| formula | symmetry | system | functional | result |
|---|---|---|---|---|
| γ-gallium selenide | - | substitutional Br impurity at the Se site, 3a site at (0, 0, 0.29) | DFT-HSE06 | trap level E_t − E_v (0/+) 1.33 eV; trap depth E_c − E_t (0/+) 0.50 eV; trap level E_t − E_v (-/0) 1.37 eV; trap depth E_c − E_t (-/0) 0.46 eV |
| Na₃As (sodium arsenide) | P6₃/mmc | substitutional O impurity at the As site | r²SCAN with HSE06 band edges | trap level E_t − E_v (0/+) 0.73 eV; trap depth E_c − E_t (0/+) 0.01 eV |